crystal & space group & system & functional & remark & result \\
\hline
Ti3Ru3Ni2Al2 & Amm2 & (010) surface, 8.3 Å film & r2SCAN+rVV10 & - & specific surface energy 2.58 J/m^2 \\
Mg2YCu2Ge2 & R-3m, no. 166 & - & optB88-vdW & - & average DOS within approximately ±0.4 eV of the Fermi level 0.232 states/eV per atom \\
Bi2InS4Cl(010) surface & C2/m, no. 12 & 5.8 Å thick film & LDA & - & E_vac − E_CBM 4.45 eV \\
Mn6Co5Ni & Immm, no. 71 & - & PBEsol+DMFT & - & largest long-lived d-shell local moment in the paramagnetic state 3.320 μ_B; maximum instantaneous local moment of a d shell 3.529 μ_B \\
VWSn & I4/mmm & (110) surface, 4.5 Å film & HISS & - & average DOS within approximately ±0.2 eV of the Fermi level 0.453 states/eV per atom; degree of spin polarisation around EF -59.70 %; largest single-site spin moment (m_max) 2.094 μ_B \\
V3W3Mo2(100) surface & Immm, no. 71 & 7.7 Å thick film & PBEsol & - & average DOS within approximately ±0.2 eV of the Fermi level 0.945 states/eV per atom \\
ZrTi4NbN6 & P3m1 & neutral Nb vacancy, 48-atom cell, from the pure elements & SevenNet-l3i5 (machine-learned potential) & - & formation enthalpy 1.13 eV \\
Mg4PdAl & I422 & (100) surface, 13.4 Å film & HSE06 & - & calculated bandgap energy 0.00 eV \\
Ba2Bi2O7 & Imma & Cs substituting for Ba (site 2 of 2), 1 in 8 & HSE06 & - & calculated largest gap near EF 1.528 eV; calculated E_LUMO − E_HOMO 0.000 eV \\
SrMg2O3(100) surface & Immm, no. 71 & 10.0 Å thick film & HSE06 & - & calculated direct band gap 3.692 eV \\
In2Ga2BAs5 & Cm, no. 8 & Ge(As) defect (site 2 of 5), sublattice concentration 1/15 & LDA & doubtful: it includes the strain energy of another functional's geometry & ΔE_sub 0.83 eV \\
La2Ag3GaAl4 & P-4m2, no. 115 & Cd(Ga) defect, sublattice concentration 1/4 & r2SCAN & - & ΔE_sub 0.56 eV \\
K2HfTaO6 & Fm-3m, no. 225 & Sr(K) defect, sublattice concentration 1/8 & r2SCAN & - & ΔE_sub -4.97 eV \\
Sc4AsSb2Bi & P2/m & neutral Bi-on-Sc antisite (next to 1 As, 2 Bi and 3 Sb), 32-atom cell & WC & - & average DOS within approximately ±0.4 eV of the Fermi level 0.226 states/eV per atom \\
Ag3TeSe3Br & R3m, no. 160 & Sb(Se) defect, sublattice concentration 1/12 & TM & - & M_tot per cell 1 μ_B; largest single-site spin moment (m_max) 0.250 μ_B \\
Ti2AlN MAX phase & - & - & LDA & - & average DOS within approximately ±0.4 eV of the Fermi level 0.451 states/eV per atom \\
MgS2 & Pa-3, no. 205 & - & HSE06 & - & average volume per atom 18.8 Å³/atom \\
PdAu4Ag4(001) surface & I4/mmm, no. 139 & 6.0 Å thick film & HSEsol & doubtful: it includes the strain energy of another functional's geometry & specific surface energy 1.23 J/m^2 \\
LiLa2FeO6 & R-3 & Cr substituting for Li, 1 in 4 & r2SCAN+rVV10 & not the ground state & M_tot per cell 17 μ_B; largest single-site spin moment (m_max) 3.152 μ_B \\
SrNi2P2(100) surface & I4/mmm, no. 139 & 11.7 Å thick film & r2SCAN & - & nearest-neighbor distance averaged over all atoms 2.388 Å; extent of the slab's atomic coordinates along the surface normal 9.978 Å; shortest interatomic distance 2.154 Å \\
PdF4 & Cmce, no. 64 & nanosheet, 3L & r2SCAN+D3(BJ) & - & nearest-neighbor distance averaged over all atoms 1.913 Å; thickness d from the bottommost to the topmost atom 12.57 Å; mean layer spacing 4.777 Å \\
Mn4GaAl & Cmmm & - & PBEsol & - & average DOS within approximately ±0.2 eV of the Fermi level 0.948 states/eV per atom; VRH shear modulus G 124.5 GPa; Young's modulus (Voigt–Reuss–Hill average) 316.3 GPa; VRH Poisson's ratio 0.270; longitudinal wave velocity of the polycrystalline aggregate 7.124 km/s; vt (polycrystal) 3.997 km/s \\
InSn2(001) surface & I4/mmm, no. 139 & 7.4 Å thick film & LDA+SOC & - & work function Φ 4.24 eV \\
Ti2NbB4 & Immm & - & SCAN & - & average DOS within approximately ±0.4 eV of the Fermi level 0.294 states/eV per atom \\
Hf9Ta2NbO3 & P-3m1, no. 164 & - & OFR2 & - & calculated bandgap energy 0.00 eV \\
CaPtGe & Imm2, no. 44 & - & LDA & doubtful: it includes the strain energy of another functional's geometry & ΔEf -0.93 eV/atom \\
ordered InSe0.75S0.25 & Pmm2, no. 25 & - & HSE06+D3(BJ) & - & calculated largest gap near EF 1.249 eV; calculated E_LUMO − E_HOMO 1.249 eV \\
Ti3Te & P1 & Se substituting for Te, 1 in 8 & r2SCAN+SOC & doubtful: it includes the strain energy of another functional's geometry & ΔE_sub -1.02 eV \\
PdAu3In3Sn3 & P3m1, no. 156 & Sn(Au)[0] defect (next to 1 Au, 1 In and 6 Sn), 30-atom supercell, elemental reference states & HSE06 & doubtful: it includes the strain energy of another functional's geometry & formation enthalpy 0.93 eV \\
Sc5SeS5 & P-1, no. 2 & Hf(Sc) defect (site 2 of 3), sublattice concentration 1/15 & BEEF-vdW & doubtful: it includes the strain energy of another functional's geometry & ΔE_sub 1.39 eV \\
Sc2Ir3Ga & P-3m1, no. 164 & - & r2SCAN+SOC & - & calculated bandgap energy 0.00 eV \\
Cs3PoSe & P-6, no. 174 & Sb(Po) defect (site 2 of 2), sublattice concentration 1/6 & r2SCAN+D3(BJ) & - & ΔE_sub 2.37 eV \\